Relaxed structures from a DFT study of the reaction O-H* + O-Mg(OH)* → (O)2Mg* + H2O (condensation; following O-H* + MgCp2 → O-Mg(C5H5)* + CpH and then O-Mg(C5H5)* + H2O → O-Mg(OH)* + CpH; the grafted Mg is bonded to one O and two OH of the surface) on hydroxylated MgO(111), with 13.1 bridging OH per nm²

They can include metastable forms, forms that only their symmetry keeps from distorting, and reference structures, such as a clean host or a free molecule. Many lattices were held, and may come from another functional. Learned potentials proposed many of the starting structures, and made any amorphous part.

A slab (5 C, 28 H, 37 Mg and 48 O atoms), relaxed in r2SCAN+rVV10 with the first 36 atoms held:
118
Lattice="10.2758 0 0 -5.1379 8.8991 0 0 0 25" pbc="T T F"
H 0.854 1.482 6
H 5.992 1.482 6
H 3.423 2.966 6
H 8.561 2.966 6
H 0.854 4.449 6
H 5.992 4.449 6
H -1.714 5.932 6
H 3.423 5.932 6
H 0.854 7.415 6
H 5.992 7.415 6
H -1.715 8.898 6
H 3.424 8.898 6
O 0.855 1.48 6.954
O 5.993 1.48 6.954
O 3.424 2.963 6.954
O 8.562 2.963 6.954
O 0.855 4.446 6.954
O 5.993 4.446 6.954
O -1.714 5.929 6.954
O 3.424 5.929 6.954
O 0.855 7.412 6.954
O 5.993 7.412 6.954
O -1.714 8.896 6.954
O 3.424 8.896 6.954
Mg 2.567 1.48 8.017
Mg 7.705 1.48 8.017
Mg -0.002 2.963 8.017
Mg 5.136 2.963 8.017
Mg 2.567 4.446 8.017
Mg 7.705 4.446 8.017
Mg -0.002 5.93 8.017
Mg 5.136 5.93 8.017
Mg -2.57 7.413 8.017
Mg 2.567 7.413 8.017
Mg -0.002 8.896 8.017
Mg 5.136 8.896 8.017
O 4.279 1.48 9.234
O 9.417 1.479 9.234
O 1.708 2.961 9.23
O 6.848 2.964 9.234
O -0.858 4.445 9.235
O 4.282 4.447 9.232
O -3.422 5.929 9.232
O 1.71 5.929 9.229
O -0.858 7.413 9.235
O 4.282 7.411 9.232
O -3.427 8.895 9.234
O 1.708 8.898 9.23
Mg 0.851 1.485 10.44
Mg 5.989 1.474 10.44
Mg -1.71 2.965 10.443
Mg 3.417 2.961 10.439
Mg 5.992 4.447 10.434
Mg -1.702 5.929 10.443
Mg 3.416 5.929 10.441
Mg 5.992 7.411 10.434
Mg -1.71 8.893 10.443
Mg 3.418 8.897 10.439
Mg 0.857 4.454 10.457
Mg 0.857 7.404 10.457
O 2.563 1.476 11.648
O 7.701 1.483 11.647
O 2.563 4.436 11.63
O 2.563 7.422 11.629
O -0.006 2.961 11.66
O 5.133 2.97 11.655
O 7.704 4.441 11.658
O -0.002 5.929 11.662
O 5.169 5.929 11.652
O -2.571 7.417 11.657
O -0.006 8.897 11.66
O 5.133 8.888 11.654
Mg 1.69 0 12.824
Mg 6.827 2.958 12.825
Mg 4.231 4.449 12.845
Mg -3.396 5.929 12.823
Mg 4.231 7.41 12.843
Mg 6.843 -0.001 12.875
Mg 4.261 1.467 12.879
Mg 9.399 1.49 12.878
Mg 1.704 2.96 12.877
Mg -0.84 4.455 12.892
Mg -0.838 7.402 12.892
Mg 1.8 5.928 12.951
O 8.554 0.015 13.921
O 0.838 1.453 13.922
O 5.975 1.505 13.921
O 3.417 2.944 13.921
O 8.504 2.994 13.939
O 0.859 4.435 13.942
O -1.732 5.929 13.93
O 0.862 7.422 13.942
O -1.77 8.862 13.937
O 3.515 5.93 13.951
O 5.973 4.522 14.056
O 5.972 7.337 14.053
H 6.511 4.136 14.755
H -3.774 7.727 14.756
H 3.512 0.078 14.876
H 0.884 1.485 14.876
H 6.025 1.468 14.875
H -1.633 2.867 14.877
H 3.444 3.122 14.86
H 0.984 4.495 14.889
H -1.733 5.933 14.886
H 1.007 7.363 14.885
H 3.447 8.731 14.859
Mg 4.942 5.932 15.187
H 7.269 4.839 17.095
H -3.346 7.502 17.14
C 6.319 5.359 17.16
C 6.141 6.76 17.183
H 4.848 3.69 17.343
C 5.044 4.754 17.294
C 4.757 7.025 17.327
C 4.081 5.784 17.403
H 4.301 8.004 17.413
H 3.014 5.648 17.526

A slab (5 C, 28 H, 37 Mg and 48 O atoms), relaxed in r2SCAN+rVV10 with the first 36 atoms held:
118
Lattice="10.2758 0 0 -5.1379 8.8991 0 0 0 25" pbc="T T F"
H 0.854 1.482 6
H 5.992 1.482 6
H 3.423 2.966 6
H 8.561 2.966 6
H 0.854 4.449 6
H 5.992 4.449 6
H -1.714 5.932 6
H 3.423 5.932 6
H 0.854 7.415 6
H 5.992 7.415 6
H -1.715 8.898 6
H 3.424 8.898 6
O 0.855 1.48 6.954
O 5.993 1.48 6.954
O 3.424 2.963 6.954
O 8.562 2.963 6.954
O 0.855 4.446 6.954
O 5.993 4.446 6.954
O -1.714 5.929 6.954
O 3.424 5.929 6.954
O 0.855 7.412 6.954
O 5.993 7.412 6.954
O -1.714 8.896 6.954
O 3.424 8.896 6.954
Mg 2.567 1.48 8.017
Mg 7.705 1.48 8.017
Mg -0.002 2.963 8.017
Mg 5.136 2.963 8.017
Mg 2.567 4.446 8.017
Mg 7.705 4.446 8.017
Mg -0.002 5.93 8.017
Mg 5.136 5.93 8.017
Mg -2.57 7.413 8.017
Mg 2.567 7.413 8.017
Mg -0.002 8.896 8.017
Mg 5.136 8.896 8.017
O 4.28 1.48 9.234
O 9.418 1.479 9.234
O 1.708 2.961 9.231
O 6.849 2.964 9.234
O -0.858 4.445 9.235
O 4.282 4.447 9.232
O -3.422 5.93 9.232
O 1.71 5.929 9.229
O -0.858 7.413 9.235
O 4.282 7.411 9.232
O -3.427 8.895 9.234
O 1.708 8.898 9.23
Mg 0.851 1.484 10.44
Mg 5.989 1.474 10.44
Mg -1.71 2.964 10.443
Mg 3.417 2.961 10.439
Mg 5.992 4.447 10.434
Mg -1.702 5.929 10.443
Mg 3.416 5.929 10.442
Mg 5.992 7.411 10.434
Mg -1.71 8.893 10.443
Mg 3.418 8.896 10.439
Mg 0.857 4.454 10.457
Mg 0.857 7.404 10.457
O 2.563 1.476 11.648
O 7.701 1.482 11.648
O 2.564 4.436 11.63
O 2.564 7.422 11.63
O -0.006 2.961 11.66
O 5.134 2.97 11.655
O 7.705 4.441 11.657
O -0.002 5.929 11.661
O 5.17 5.929 11.654
O -2.571 7.417 11.658
O -0.005 8.897 11.66
O 5.134 8.888 11.655
Mg 6.829 2.959 12.825
Mg 4.231 4.448 12.845
Mg -3.395 5.929 12.825
Mg 4.232 7.408 12.846
Mg -3.446 8.898 12.825
Mg 4.262 1.467 12.879
Mg 9.4 1.49 12.878
Mg 1.705 2.959 12.875
Mg -0.838 4.454 12.891
Mg -0.837 7.402 12.892
Mg 1.706 8.898 12.876
Mg 1.801 5.928 12.95
O 8.555 0.015 13.921
O 0.839 1.451 13.921
O 5.976 1.506 13.922
O 3.417 2.943 13.921
O 8.507 2.993 13.938
O 0.862 4.434 13.941
O -1.729 5.928 13.927
O 0.863 7.422 13.942
O -1.769 8.862 13.939
O 3.515 5.927 13.953
O 5.973 4.521 14.057
O 5.972 7.334 14.059
H 6.496 4.121 14.76
H -3.785 7.739 14.762
H 3.509 0.081 14.878
H 0.886 1.497 14.875
H 6.019 1.465 14.875
H -1.628 2.877 14.877
H 3.44 3.124 14.86
H 0.992 4.502 14.886
H -1.749 5.929 14.883
H 0.997 7.358 14.886
H 3.443 8.738 14.861
Mg 4.94 5.925 15.192
H -2.734 6 17.098
H 6.043 3.77 17.239
C 5.673 4.788 17.243
C 6.461 5.961 17.163
C 5.593 7.076 17.254
H -4.384 8.118 17.259
C 4.319 5.177 17.375
C 4.269 6.593 17.383
H 3.472 4.512 17.485
H 3.377 7.196 17.495

A slab (5 C, 28 H, 37 Mg and 48 O atoms), relaxed in r2SCAN+rVV10 with the first 36 atoms held:
118
Lattice="10.2758 0 0 -5.1379 8.8991 0 0 0 25" pbc="T T F"
H 0.854 1.482 6
H 5.992 1.482 6
H 3.423 2.966 6
H 8.561 2.966 6
H 0.854 4.449 6
H 5.992 4.449 6
H -1.714 5.932 6
H 3.423 5.932 6
H 0.854 7.415 6
H 5.992 7.415 6
H -1.714 8.898 6
H 3.424 8.898 6
O 0.855 1.48 6.954
O 5.993 1.48 6.954
O 3.424 2.963 6.954
O 8.562 2.963 6.954
O 0.855 4.446 6.954
O 5.993 4.446 6.954
O -1.714 5.929 6.954
O 3.424 5.929 6.954
O 0.855 7.412 6.954
O 5.993 7.412 6.954
O -1.714 8.896 6.954
O 3.424 8.896 6.954
Mg 2.567 1.48 8.016
Mg 7.705 1.48 8.016
Mg -0.002 2.963 8.016
Mg 5.136 2.963 8.016
Mg 2.567 4.446 8.016
Mg 7.705 4.446 8.016
Mg -0.002 5.93 8.016
Mg 5.136 5.93 8.016
Mg -2.57 7.413 8.016
Mg 2.567 7.413 8.016
Mg -0.002 8.896 8.016
Mg 5.136 8.896 8.016
O 6.848 0 9.23
O 4.279 1.48 9.233
O 9.417 1.48 9.235
O 1.708 2.959 9.232
O 6.848 2.963 9.234
O -0.858 4.446 9.234
O 4.277 4.445 9.232
O -3.424 5.931 9.23
O 1.71 5.927 9.232
O -0.858 7.412 9.233
O 4.28 7.414 9.229
O -3.427 8.895 9.235
Mg 0.847 1.468 10.442
Mg 5.998 1.48 10.439
Mg 3.422 2.964 10.433
Mg 8.56 2.957 10.443
Mg 0.855 4.446 10.433
Mg 5.996 4.45 10.438
Mg -1.718 5.934 10.439
Mg 3.426 5.935 10.441
Mg 0.856 7.418 10.438
Mg -1.719 8.892 10.442
Mg 5.983 7.415 10.457
Mg 3.429 8.889 10.457
O 5.134 0.001 11.647
O -2.567 4.447 11.647
O 5.145 5.927 11.63
O 2.559 7.42 11.63
O 2.571 1.477 11.656
O 7.705 1.483 11.66
O -0.007 2.965 11.657
O 5.131 2.968 11.654
O 2.55 4.417 11.652
O 0.004 5.927 11.654
O -2.568 7.415 11.659
O 5.135 8.896 11.663
Mg 4.292 1.495 12.824
Mg 1.694 2.934 12.82
Mg -0.853 4.465 12.823
Mg 4.301 4.488 12.844
Mg 1.736 5.969 12.844
Mg 6.847 0.002 12.875
Mg 9.414 1.456 12.895
Mg 6.867 2.972 12.877
Mg -3.423 5.932 12.874
Mg -0.861 7.433 12.877
Mg -3.446 8.882 12.891
Mg 4.233 7.333 12.951
O 3.423 0.059 13.938
O 0.863 1.493 13.93
O 5.977 1.506 13.921
O -1.66 2.995 13.941
O 6.012 4.441 13.92
O -1.686 5.93 13.92
O 0.84 7.426 13.92
O 5.997 7.4 13.941
O 3.409 8.892 13.942
O 3.375 5.847 13.955
O 3.368 3.016 14.05
O 0.926 4.423 14.052
H 0.323 4.144 14.75
H 3.439 2.364 14.755
H 5.981 1.445 14.875
H 0.868 1.505 14.886
H 8.422 2.946 14.876
H 5.84 4.507 14.859
H -1.741 5.91 14.874
H 0.972 7.313 14.86
H 5.875 7.313 14.885
H 3.384 8.739 14.885
H -1.687 8.778 14.877
Mg 2.657 4.607 15.183
H 2.918 2.048 17.098
H 0.481 3.176 17.064
C 1.425 3.702 17.141
C 2.708 3.109 17.158
C 3.666 4.141 17.32
C 1.587 5.102 17.294
H 4.738 4.006 17.4
C 2.971 5.371 17.411
H 0.789 5.832 17.35
H 3.42 6.346 17.548

A slab (5 C, 28 H, 37 Mg and 48 O atoms), relaxed in r2SCAN+rVV10 with the first 36 atoms held:
118
Lattice="10.2758 0 0 -5.1379 8.8991 0 0 0 25" pbc="T T F"
H 0.854 1.482 6
H 5.992 1.482 6
H 3.423 2.966 6
H 8.561 2.966 6
H 0.854 4.449 6
H 5.992 4.449 6
H -1.714 5.932 6
H 3.423 5.932 6
H 0.854 7.415 6
H 5.992 7.415 6
H -1.715 8.898 6
H 3.424 8.898 6
O 0.855 1.48 6.954
O 5.993 1.48 6.954
O 3.424 2.963 6.954
O 8.562 2.963 6.954
O 0.855 4.446 6.954
O 5.993 4.446 6.954
O -1.714 5.929 6.954
O 3.424 5.929 6.954
O 0.855 7.412 6.954
O 5.993 7.412 6.954
O -1.714 8.896 6.954
O 3.424 8.896 6.954
Mg 2.567 1.48 8.017
Mg 7.705 1.48 8.017
Mg -0.002 2.963 8.017
Mg 5.136 2.963 8.017
Mg 2.567 4.446 8.017
Mg 7.705 4.446 8.017
Mg -0.002 5.93 8.017
Mg 5.136 5.93 8.017
Mg -2.57 7.413 8.017
Mg 2.567 7.413 8.017
Mg -0.002 8.896 8.017
Mg 5.136 8.896 8.017
O 6.848 0 9.23
O 4.279 1.48 9.234
O 9.417 1.48 9.235
O 1.708 2.959 9.232
O 6.848 2.963 9.234
O -0.857 4.446 9.234
O 4.278 4.445 9.232
O -3.424 5.931 9.231
O 1.711 5.927 9.232
O -0.858 7.412 9.234
O 4.28 7.413 9.229
O -3.426 8.896 9.236
Mg 0.848 1.468 10.443
Mg 5.998 1.48 10.44
Mg 3.422 2.964 10.434
Mg 8.56 2.958 10.443
Mg 0.856 4.445 10.434
Mg 5.996 4.45 10.439
Mg -1.718 5.935 10.44
Mg 3.427 5.935 10.441
Mg 0.856 7.418 10.438
Mg -1.719 8.892 10.443
Mg 5.984 7.415 10.457
Mg 3.43 8.889 10.457
O 5.135 0.001 11.648
O -2.566 4.447 11.648
O 5.146 5.927 11.63
O 2.56 7.42 11.629
O 2.571 1.478 11.659
O 7.705 1.484 11.66
O -0.006 2.965 11.658
O 5.131 2.968 11.655
O 2.55 4.417 11.653
O 0.005 5.928 11.654
O -2.568 7.415 11.661
O 5.136 8.895 11.662
Mg 4.293 1.495 12.825
Mg 1.694 2.936 12.824
Mg -0.852 4.465 12.824
Mg 4.301 4.489 12.845
Mg 1.736 5.97 12.842
Mg 6.848 0.003 12.875
Mg 9.415 1.457 12.893
Mg 6.867 2.972 12.878
Mg -3.422 5.932 12.875
Mg 4.235 7.335 12.949
Mg -0.86 7.434 12.878
Mg -3.446 8.882 12.893
O 3.423 0.061 13.939
O 0.862 1.494 13.931
O 5.977 1.506 13.922
O -1.659 2.994 13.939
O 6.012 4.442 13.921
O -1.684 5.93 13.922
O 0.841 7.428 13.921
O 5.997 7.4 13.942
O 3.41 8.894 13.942
O 3.377 5.851 13.951
O 3.366 3.019 14.059
O 0.928 4.426 14.051
H 3.432 2.356 14.755
H 0.326 4.166 14.756
H 5.985 1.443 14.875
H 0.86 1.497 14.887
H 8.436 2.934 14.876
H 5.841 4.505 14.86
H -1.74 5.905 14.876
H 0.984 7.306 14.859
H 5.873 7.306 14.885
H 3.389 8.737 14.885
H -1.677 8.772 14.876
Mg 2.658 4.617 15.186
H 2.619 2.078 17.125
H 0.346 3.505 17.105
C 2.546 3.159 17.175
C 1.35 3.91 17.165
C 3.63 4.061 17.317
C 1.689 5.279 17.3
H 4.676 3.793 17.393
C 3.098 5.371 17.401
H 0.991 6.105 17.362
H 3.669 6.282 17.518

A slab (24 H, 37 Mg and 49 O atoms), relaxed in r2SCAN+rVV10 with the first 36 atoms held:
110
Lattice="10.2758 0 0 -5.1379 8.8991 0 0 0 25" pbc="T T F"
H 0.854 1.482 6
H 5.992 1.482 6
H 3.423 2.966 6
H 8.561 2.966 6
H 0.854 4.449 6
H 5.992 4.449 6
H -1.714 5.932 6
H 3.423 5.932 6
H 0.854 7.415 6
H 5.992 7.415 6
H -1.714 8.898 6
H 3.424 8.898 6
O 0.855 1.48 6.954
O 5.993 1.48 6.954
O 3.424 2.963 6.954
O 8.562 2.963 6.954
O 0.855 4.446 6.954
O 5.993 4.446 6.954
O -1.714 5.929 6.954
O 3.424 5.929 6.954
O 0.855 7.412 6.954
O 5.993 7.412 6.954
O -1.714 8.896 6.954
O 3.424 8.896 6.954
Mg 2.567 1.48 8.016
Mg 7.705 1.48 8.016
Mg -0.002 2.963 8.016
Mg 5.136 2.963 8.016
Mg 2.567 4.446 8.016
Mg 7.705 4.446 8.016
Mg -0.002 5.93 8.016
Mg 5.136 5.93 8.016
Mg -2.57 7.413 8.016
Mg 2.567 7.413 8.016
Mg -0.002 8.896 8.016
Mg 5.136 8.896 8.016
O 4.28 1.481 9.233
O 9.416 1.48 9.233
O 1.709 2.959 9.231
O 6.847 2.963 9.233
O -0.857 4.446 9.233
O 4.278 4.446 9.233
O -3.424 5.93 9.231
O 1.711 5.927 9.233
O -0.857 7.412 9.233
O 4.281 7.414 9.231
O -3.427 8.895 9.233
O 1.71 8.897 9.231
Mg 0.847 1.467 10.44
Mg 5.997 1.479 10.44
Mg 3.424 2.963 10.433
Mg 8.56 2.958 10.442
Mg 0.855 4.446 10.433
Mg 5.996 4.45 10.439
Mg -1.718 5.934 10.439
Mg 3.427 5.936 10.442
Mg 0.855 7.418 10.439
Mg -1.719 8.893 10.443
Mg 5.984 7.415 10.458
Mg 3.43 8.889 10.458
O 5.134 0.002 11.646
O -2.566 4.447 11.646
O 5.143 5.927 11.636
O 2.562 7.418 11.637
O 2.57 1.476 11.651
O 7.704 1.483 11.657
O -0.007 2.965 11.65
O 5.13 2.97 11.655
O 2.552 4.42 11.658
O 0.006 5.928 11.654
O -2.569 7.414 11.657
O 5.136 8.896 11.661
Mg 4.291 1.494 12.832
Mg 1.69 2.93 12.808
Mg -0.853 4.463 12.83
Mg 4.304 4.486 12.846
Mg 1.733 5.97 12.847
Mg 6.848 0.004 12.875
Mg 9.418 1.457 12.89
Mg 6.868 2.969 12.876
Mg -3.42 5.932 12.874
Mg -0.863 7.433 12.874
Mg -3.447 8.885 12.891
Mg 4.235 7.334 12.958
O 3.422 0.052 13.935
O 0.864 1.496 13.933
O 5.981 1.502 13.92
O -1.667 2.99 13.934
O 6.009 4.439 13.916
O -1.69 5.931 13.92
O 0.839 7.424 13.917
O 5.997 7.4 13.939
O 3.412 8.894 13.939
O 3.369 2.991 14.042
O 0.906 4.416 14.04
O 3.377 5.848 13.976
H 3.346 2.354 14.766
H 0.367 4.097 14.774
H 0.887 1.549 14.888
H 5.968 1.466 14.875
H 8.469 2.919 14.878
H 5.909 4.501 14.864
H -1.715 5.904 14.874
H 5.901 7.34 14.888
H 0.939 7.366 14.866
H -1.705 8.789 14.877
H 3.403 8.787 14.888
Mg 2.636 4.563 15.131
O 2.157 3.763 16.725
H 2.229 3.889 17.667

A slab (24 H, 37 Mg and 49 O atoms), relaxed in r2SCAN+rVV10 with the first 36 atoms held:
110
Lattice="10.2758 0 0 -5.1379 8.8991 0 0 0 25" pbc="T T F"
H 0.854 1.482 6
H 5.992 1.482 6
H 3.423 2.966 6
H 8.561 2.966 6
H 0.854 4.449 6
H 5.992 4.449 6
H -1.714 5.932 6
H 3.423 5.932 6
H 0.854 7.415 6
H 5.992 7.415 6
H -1.714 8.898 6
H 3.424 8.898 6
O 0.855 1.48 6.954
O 5.993 1.48 6.954
O 3.424 2.963 6.954
O 8.562 2.963 6.954
O 0.855 4.446 6.954
O 5.993 4.446 6.954
O -1.714 5.929 6.954
O 3.424 5.929 6.954
O 0.855 7.412 6.954
O 5.993 7.412 6.954
O -1.714 8.896 6.954
O 3.424 8.896 6.954
Mg 2.567 1.48 8.016
Mg 7.705 1.48 8.016
Mg -0.002 2.963 8.016
Mg 5.136 2.963 8.016
Mg 2.567 4.446 8.016
Mg 7.705 4.446 8.016
Mg -0.002 5.93 8.016
Mg 5.136 5.93 8.016
Mg -2.57 7.413 8.016
Mg 2.567 7.413 8.016
Mg -0.002 8.896 8.016
Mg 5.136 8.896 8.016
O 4.279 1.481 9.236
O 9.416 1.479 9.234
O 1.71 2.959 9.233
O 6.847 2.963 9.235
O -0.858 4.447 9.232
O 4.278 4.445 9.234
O -3.425 5.931 9.232
O 1.712 5.927 9.233
O -0.858 7.413 9.234
O 4.28 7.413 9.232
O -3.426 8.896 9.236
O 1.71 8.898 9.232
Mg 0.847 1.468 10.441
Mg 5.999 1.479 10.44
Mg 3.422 2.964 10.435
Mg 8.56 2.959 10.444
Mg 0.853 4.448 10.434
Mg 5.997 4.451 10.44
Mg -1.717 5.934 10.442
Mg 3.427 5.936 10.443
Mg 0.856 7.418 10.44
Mg -1.719 8.892 10.445
Mg 5.984 7.415 10.459
Mg 3.43 8.889 10.459
O 5.135 0.002 11.649
O -0.007 2.964 11.647
O -2.566 4.447 11.648
O 5.144 5.926 11.636
O 2.562 7.418 11.637
O 2.571 1.478 11.662
O 7.704 1.482 11.658
O 5.127 2.97 11.66
O 2.552 4.42 11.659
O 0.005 5.93 11.653
O -2.568 7.415 11.661
O 5.137 8.895 11.664
Mg 4.298 1.494 12.829
Mg 1.683 2.938 12.812
Mg -0.849 4.461 12.838
Mg 4.303 4.486 12.844
Mg 1.735 5.972 12.849
Mg 6.85 0.003 12.878
Mg 9.416 1.458 12.889
Mg 6.869 2.969 12.88
Mg -3.42 5.931 12.876
Mg -0.861 7.433 12.875
Mg -3.448 8.884 12.898
Mg 4.237 7.334 12.956
O 3.422 0.063 13.945
O 0.863 1.498 13.935
O 5.98 1.501 13.92
O -1.672 2.986 13.931
O 6.006 4.437 13.918
O -1.69 5.934 13.924
O 0.839 7.427 13.922
O 5.999 7.398 13.942
O 3.414 8.892 13.94
O 0.9 4.43 14.021
O 3.385 5.845 13.974
O 3.354 2.99 14.083
H 3.263 2.257 14.704
H 0.41 4.22 14.826
H 5.967 1.484 14.875
H 0.834 1.568 14.889
H 8.512 2.931 14.881
H 5.912 4.504 14.866
H -1.715 5.9 14.879
H 0.951 7.348 14.868
H 5.889 7.337 14.889
H -1.669 8.749 14.876
H 3.395 8.775 14.888
Mg 2.628 4.576 15.136
O 1.851 4.052 16.728
H 2 4.081 17.669

A slab (24 H, 37 Mg and 49 O atoms), relaxed in r2SCAN+rVV10 with the first 36 atoms held:
110
Lattice="10.2758 0 0 -5.1379 8.8991 0 0 0 25" pbc="T T F"
H 0.854 1.482 6
H 5.992 1.482 6
H 3.423 2.966 6
H 8.561 2.966 6
H 0.854 4.449 6
H 5.992 4.449 6
H -1.714 5.932 6
H 3.423 5.932 6
H 0.854 7.415 6
H 5.992 7.415 6
H -1.714 8.898 6
H 3.424 8.898 6
O 0.855 1.48 6.954
O 5.993 1.48 6.954
O 3.424 2.963 6.954
O 8.562 2.963 6.954
O 0.855 4.446 6.954
O 5.993 4.446 6.954
O -1.714 5.929 6.954
O 3.424 5.929 6.954
O 0.855 7.412 6.954
O 5.993 7.412 6.954
O -1.714 8.896 6.954
O 3.424 8.896 6.954
Mg 2.567 1.48 8.016
Mg 7.705 1.48 8.016
Mg -0.002 2.963 8.016
Mg 5.136 2.963 8.016
Mg 2.567 4.446 8.016
Mg 7.705 4.446 8.016
Mg -0.002 5.93 8.016
Mg 5.136 5.93 8.016
Mg -2.57 7.413 8.016
Mg 2.567 7.413 8.016
Mg -0.002 8.896 8.016
Mg 5.136 8.896 8.016
O 4.279 1.481 9.235
O 9.415 1.479 9.231
O 1.712 2.964 9.234
O 6.848 2.962 9.235
O -0.859 4.446 9.231
O 4.283 4.445 9.233
O 1.712 5.927 9.233
O 6.85 5.93 9.233
O -0.86 7.414 9.231
O 4.279 7.412 9.232
O -3.427 8.897 9.234
O 1.71 8.896 9.233
Mg 8.558 0 10.441
Mg 0.848 1.478 10.44
Mg 5.997 1.482 10.444
Mg 3.422 2.963 10.435
Mg 0.847 4.446 10.442
Mg 6.006 4.446 10.44
Mg 3.422 5.93 10.433
Mg 0.849 7.414 10.439
Mg 5.996 7.41 10.442
Mg -1.718 8.89 10.44
Mg -1.713 2.971 10.459
Mg -1.713 5.92 10.458
O 5.131 0.001 11.647
O -0.005 2.954 11.636
O -0.005 5.936 11.636
O 5.136 5.933 11.647
O 5.132 8.891 11.647
O 2.564 1.489 11.659
O 7.701 1.478 11.661
O 5.135 2.958 11.66
O 2.596 4.445 11.659
O 7.703 4.445 11.664
O -2.574 7.414 11.657
O 2.562 7.406 11.652
Mg 4.258 1.472 12.83
Mg 1.663 2.962 12.847
Mg 4.315 4.453 12.812
Mg 1.66 5.93 12.848
Mg 4.261 7.412 12.835
Mg 6.832 0.009 12.875
Mg 9.411 1.473 12.876
Mg 6.867 2.975 12.896
Mg -3.41 5.918 12.89
Mg -0.866 7.414 12.875
Mg -3.444 8.88 12.878
Mg -0.771 4.444 12.956
O 3.41 0.016 13.919
O 0.853 1.461 13.916
O 5.937 1.512 13.942
O 8.569 2.95 13.941
O 5.97 4.446 13.934
O -1.708 5.936 13.939
O 0.848 7.433 13.919
O 5.949 7.385 13.932
O 3.406 8.874 13.923
O 0.945 4.439 13.975
O 3.415 5.879 14.02
O 3.429 3.033 14.077
H 4.073 2.731 14.727
H 3.861 6.196 14.815
H 3.443 0 14.874
H 6.094 1.388 14.878
H 0.844 1.569 14.865
H -1.601 3.015 14.888
H 5.911 4.499 14.888
H -1.599 5.889 14.888
H 0.859 7.305 14.866
H -4.229 7.442 14.881
H 3.446 8.875 14.878
Mg 2.424 4.46 15.135
O 3.299 4.828 16.72
H 3.199 4.727 17.663

A slab (24 H, 37 Mg and 49 O atoms), relaxed in r2SCAN+rVV10 with the first 36 atoms held:
110
Lattice="10.2758 0 0 -5.1379 8.8991 0 0 0 25" pbc="T T F"
H 0.854 1.482 6
H 5.992 1.482 6
H 3.423 2.966 6
H 8.561 2.966 6
H 0.854 4.449 6
H 5.992 4.449 6
H -1.714 5.932 6
H 3.423 5.932 6
H 0.854 7.415 6
H 5.992 7.415 6
H -1.714 8.898 6
H 3.424 8.898 6
O 0.855 1.48 6.954
O 5.993 1.48 6.954
O 3.424 2.963 6.954
O 8.562 2.963 6.954
O 0.855 4.446 6.954
O 5.993 4.446 6.954
O -1.714 5.929 6.954
O 3.424 5.929 6.954
O 0.855 7.412 6.954
O 5.993 7.412 6.954
O -1.714 8.896 6.954
O 3.424 8.896 6.954
Mg 2.567 1.48 8.016
Mg 7.705 1.48 8.016
Mg -0.002 2.963 8.016
Mg 5.136 2.963 8.016
Mg 2.567 4.446 8.016
Mg 7.705 4.446 8.016
Mg -0.002 5.93 8.016
Mg 5.136 5.93 8.016
Mg -2.57 7.413 8.016
Mg 2.567 7.413 8.016
Mg -0.002 8.896 8.016
Mg 5.136 8.896 8.016
O 4.279 1.481 9.233
O 9.417 1.48 9.233
O 1.709 2.96 9.232
O 6.848 2.963 9.234
O -0.858 4.447 9.232
O 4.277 4.446 9.233
O 1.711 5.927 9.233
O 6.851 5.931 9.231
O -0.858 7.412 9.233
O 4.28 7.414 9.23
O -3.427 8.895 9.234
O 1.711 8.898 9.231
Mg 0.847 1.467 10.438
Mg 5.998 1.479 10.44
Mg 3.423 2.964 10.432
Mg 8.56 2.958 10.442
Mg 0.854 4.447 10.432
Mg 5.997 4.451 10.439
Mg -1.717 5.934 10.44
Mg 3.427 5.936 10.442
Mg 0.855 7.418 10.439
Mg -1.719 8.892 10.443
Mg 5.984 7.414 10.458
Mg 3.43 8.889 10.457
O 5.134 0.001 11.647
O -0.007 2.964 11.647
O -2.566 4.447 11.647
O 5.143 5.927 11.636
O 2.562 7.417 11.636
O 2.57 1.477 11.653
O 7.704 1.482 11.657
O 5.129 2.97 11.656
O 2.553 4.42 11.657
O 0.006 5.928 11.654
O -2.568 7.414 11.66
O 5.137 8.896 11.663
Mg 4.293 1.494 12.829
Mg 1.687 2.931 12.804
Mg -0.851 4.462 12.833
Mg 4.303 4.486 12.845
Mg 1.734 5.971 12.845
Mg 6.849 0.003 12.874
Mg 9.417 1.458 12.89
Mg 6.869 2.969 12.876
Mg -3.42 5.932 12.876
Mg -0.862 7.433 12.877
Mg -3.448 8.885 12.894
Mg 4.236 7.334 12.956
O 3.421 0.058 13.94
O 0.864 1.499 13.933
O 5.98 1.501 13.918
O -1.669 2.987 13.933
O 6.008 4.438 13.916
O -1.689 5.931 13.923
O 0.84 7.425 13.918
O 5.997 7.4 13.94
O 3.411 8.892 13.939
O 0.901 4.419 14.024
O 3.379 5.847 13.977
O 3.365 2.991 14.051
H 3.316 2.322 14.744
H 0.396 4.126 14.793
H 5.974 1.467 14.873
H 0.875 1.572 14.888
H 8.491 2.921 14.88
H 5.913 4.504 14.864
H -1.692 5.895 14.878
H 5.901 7.338 14.889
H 0.95 7.363 14.865
H -1.707 8.798 14.883
H 3.405 8.776 14.888
Mg 2.625 4.562 15.126
O 1.98 3.814 16.689
H 2.061 3.894 17.635
